First-principles data

At the HSE06-D3(BJ)//r2SCAN+rVV10 with a CCSD(T) cluster correction level, the reaction O-H* + SiH3(NiPr2) → O-SiH2(NiPr2)* + H2 (first ligand exchange) on α-cristobalite SiO2(101) with 4.9 single silanols per nm² (1.63 nm² cell) (remark: not checked against measurements) shows a ΔE_ads of the pre-reaction complex (negative when bound) of -0.88 eV, a final-state energy with the by-product desorbed, referenced to the isolated reactants of -1.57 eV, a reaction energy ΔE_r before product desorption, referenced to the separated reactants of -1.65 eV and an energy cost of releasing the product molecule from the surface into the gas phase of 0.08 eV.
According to optB88-vdW//rev-vdW-DF2, MoO2(CH3)Br* → MoO2Br* + CH3* on Mo(110) (remark: the same calculation in rev-vdW-DF2 missed its lab check) has an activation energy (E_a) relative to the adsorbed reactant state of 0.34 eV.